the gas-phase ion-pair formation e⁻ + SiMe3(OiPr) → SiMe3⁺ + OiPr⁻ + e⁻; B2GP-PLYP-D3(BJ)//ωB97X-D3(BJ) (remark: not checked against measurements); minimum energy thermochemically required for the reaction at 0 K 9.51 eV
formation of the CrO₂⁺/OH⁻ ion pair in electron collisions with free CrO₂(OH) molecules; PBE0-D3(BJ)//ωB97X-D3(BJ) (remark: not checked against measurements; the double hybrid and the other functionals disagree); minimum energy thermochemically required for the reaction at 0 K 12.15 eV
gas-phase dissociative electron attachment e⁻ + TaF5(NMe3) → TaF5⁻ + NMe3; ωB97M-V//ωB97X-D3(BJ) (remark: not checked against measurements); minimum energy thermochemically required for the reaction at 0 K 0.28 eV
gas-phase dissociative ionization e⁻ + n-C3F7OCF=CF2 → CF2OCFCF2 + C2F5⁺ + 2 e⁻, parent molecule: perfluoro(propyl vinyl ether); PBE0-D3(BJ)//ωB97X-D3(BJ); minimum energy thermochemically required for the reaction at 0 K 12.89 eV
dissociative electron attachment to gas-phase CF₂Cl₂ yielding CFCl₂⁻ + F; PBE0-D3(BJ)//ωB97X-D3(BJ) (remark: not checked against measurements); minimum energy thermochemically required for the reaction at 0 K 2.89 eV
gas-phase ion-pair dissociation e⁻ + RuF₂(CO)₂ → RuF(CO)₂⁺ + F⁻ + e⁻; B2GP-PLYP-D3(BJ)//ωB97X-D3(BJ) (remark: not checked against measurements; a ground state's spin is unsure); minimum energy thermochemically required for the reaction at 0 K 9.19 eV
gas-phase dissociative ionization e⁻ + MoMeF → MoF⁺ + CH3 + 2 e⁻; r2SCAN-D4//ωB97X-D3(BJ) (remark: not checked against measurements); minimum energy thermochemically required for the reaction at 0 K 10.57 eV
gas-phase dissociative electron attachment e⁻ + ZrCp2 → ZrCp⁻ + Cp; PBE0-D3(BJ)//ωB97X-D3(BJ) (remark: not checked against measurements); minimum energy thermochemically required for the reaction at 0 K 4.11 eV
the gas-phase dissociative electron attachment e⁻ + GeMe3(NH2) → GeMe2(NH2)⁻ + CH3; ωB97M-V//ωB97X-D3(BJ) (remark: not checked against measurements); minimum energy thermochemically required for the reaction at 0 K 2.09 eV
gas-phase DEA channel GeO(OH)₂ + e⁻ → GeO(OH) + OH⁻; ωB97M-V//ωB97X-D3(BJ) (remark: not checked against measurements); minimum energy thermochemically required for the reaction at 0 K 2.10 eV
gas-phase dissociative electron attachment e⁻ + SnMe2(OMe) → SnMe2 + OCH3⁻; B2GP-PLYP-D3(BJ)//ωB97X-D3(BJ) (remark: not checked against measurements); minimum energy thermochemically required for the reaction at 0 K 0.74 eV
gas-phase ion-pair formation e⁻ + ZrCl(OMe)3 → ZrCl(OMe)2⁺ + OCH3⁻ + e⁻; r2SCAN-D4//ωB97X-D3(BJ) (remark: not checked against measurements); minimum energy thermochemically required for the reaction at 0 K 9.72 eV
the gas-phase ion-pair formation e⁻ + In(allyl)Me2 → InMe2⁺ + allyl⁻ + e⁻; ωB97M-V//ωB97X-D3(BJ) (remark: not checked against measurements); minimum energy thermochemically required for the reaction at 0 K 7.42 eV
the gas-phase dissociative ionization e⁻ + PbF → Pb⁺ + F + 2 e⁻; ωB97M-V//ωB97X-D3(BJ) (remark: not checked against measurements); minimum energy thermochemically required for the reaction at 0 K 11.05 eV
I⁻ production by DEA to gas-phase AlF₂I with AlF₂ as the neutral fragment; PBE0-D3(BJ)//ωB97X-D3(BJ) (remark: not checked against measurements); minimum energy thermochemically required for the reaction at 0 K 0.44 eV
the gas-phase dissociative electron attachment e⁻ + ZrCpMe2 → ZrCpMe⁻ + CH3; ωB97M-V//ωB97X-D3(BJ) (remark: not checked against measurements; a ground state's spin is unsure); minimum energy thermochemically required for the reaction at 0 K 2.68 eV
gas-phase dissociative electron attachment e⁻ + TaEtCl2 → TaCl2⁻ + C2H5; r2SCAN-D4//ωB97X-D3(BJ) (remark: not checked against measurements; a ground state's spin is unsure); minimum energy thermochemically required for the reaction at 0 K 1.54 eV
gas-phase electron–FeOCl collision process yielding the FeO⁺ fragment ion, a neutral Cl atom and 2 free electrons; PBE0-D3(BJ)//ωB97X-D3(BJ) (remark: not checked against measurements; a ground state's spin is unsure); minimum energy thermochemically required for the reaction at 0 K 12.62 eV
dissociative electron attachment to gas-phase C₃F₈ producing C₂F₅⁻ and CF₃, parent molecule: octafluoropropane; r2SCAN-D4//ωB97X-D3(BJ) (remark: not checked against measurements); minimum energy thermochemically required for the reaction at 0 K 1.96 eV
gas-phase ion-pair formation e⁻ + (SiMe2OMe)2O → CH3Si(O)(CH3)OCH3⁻ + SiMe2(OMe)⁺ + e⁻, parent molecule: 1,3-dimethoxytetramethyldisiloxane; r2SCAN-D4//ωB97X-D3(BJ) (remark: not checked against measurements); minimum energy thermochemically required for the reaction at 0 K 8.84 eV
the gas-phase dissociative ionization e⁻ + CF2BrCF2Br → CF2BrCF2⁺ + Br + 2 e⁻, parent molecule: 1,2-dibromotetrafluoroethane; r2SCAN-D4//ωB97X-D3(BJ); minimum energy thermochemically required for the reaction at 0 K 11.50 eV
gas-phase ion-pair formation e⁻ + SiHMe2Cl → SiHMe2⁺ + Cl⁻ + e⁻; PBE0-D3(BJ)//ωB97X-D3(BJ) (remark: not checked against measurements); minimum energy thermochemically required for the reaction at 0 K 8.09 eV
gas-phase dissociative ionization e⁻ + 1-C4H8 → CH3CHCHCH2⁺ + H + 2 e⁻, parent molecule: 1-butene; B2GP-PLYP-D3(BJ)//ωB97X-D3(BJ) (remark: this method's mean absolute error is over its lab check's limit); minimum energy thermochemically required for the reaction at 0 K 10.78 eV
gas-phase dissociative ionization e⁻ + AlMe2(AsH3) → AlMe2 + AsH3⁺ + 2 e⁻; ωB97M-V//ωB97X-D3(BJ) (remark: not checked against measurements); minimum energy thermochemically required for the reaction at 0 K 9.94 eV